Formula & Case & Functional & d$_{NN}$(Ag–C) at q = -2 [angstrom] & off-centre displacement of the Ag atom at charge -2 [angstrom] & d$_{NN}$(Ag–C) at q = -3 [angstrom] & off-centre displacement of the Ag atom at charge -3 [angstrom] \\
\hline
4H-silicon carbide & $\mathrm{Ag_{Si}}$ center, site 2b, first coordination shell 4 × C, average site–C distance 1.89 Å & HSE06 & 2.14 & 0.01 & 2.16 & 0.00 \\